Calculated properties

Compound  Symmetry  System  Theory  Remark  Result
HfZr2TiO8  P-42m  +1% biaxial strain in the (100) plane  RS-DDH  -  calculated minimum vertical band gap 5.394 eV
ordered Cd0.75Hg0.25Te  #215  -  PET-MAD-S 1.6 (machine-learned potential)  -  V/N 35.3 Å^3/atom
CdK4N2  #166  -  GGA-PBEsol  -  average electron effective mass 0.31 mₑ
Ga  #63  under 12 GPa  r²SCAN  doubtful  avg. Fermi velocity vF 15.22 10⁵ m/s
MgZn4S3Te2  Imm2  -1% uniaxial strain along [100]  r²SCAN  -  calculated Eg 1.42 eV
ordered Sn0.25Si0.25Ge0.5  #156  ε_biax = +2% in the (0001) plane  PET-OMat-S (machine-learned potential)  -  V/N 26.8 Å^3/atom
ScAg2In4  P4/mmm  -  HSE  -  V/N 22.3 Å^3/atom
Bi2Cs2O5  #1  -2.25% axial strain in the [100] direction  GW (G0W0 from PBEsol)  -  calculated Eg 2.76 eV
AlInPAs  #160  under 2 GPa  PET-OMAD-S (machine-learned potential)  -  V/N 23.4 Å^3/atom
Fe3Co2  #12  -  PET-OMat-S (machine-learned potential)  -  V/N 11.4 Å^3/atom
AlIn3NSb3  #38  applied [010]–[001] shear of +4.5%  GGA-PBEsol  -  frequency of the lowest Γ-point optical mode (negative values denote imaginary frequencies) 32.58 cm⁻¹
Ga3AgP2Se2  #115  -  DFT-LDA  -  calculated minimum vertical band gap 0.502 eV
WTiRu2C4  Pmm2  -  SevenNet-0 (machine-learned potential)  -  V/N 10.0 Å^3/atom
ZrHfGeN  #187  -  BLYP  -  DOS near EF (about ±0.2 eV) 0.406 states/eV per atom
AlAg4  #71  -  GGA-PBEsol  -  crystallographic density Dx 9.324 g/cm3; average distance from each atom to its closest neighbor 2.807 Å; lattice parameter along the a axis 2.903 Å; b-axis lattice constant 3.890 Å; lattice parameter c 14.46 Å; average distance from the Ag site to its 12 nearest neighbors 2.855 Å
ZrHf2S4Se2  #156  -  vdW-DF-cx  -  V/N 22.5 Å^3/atom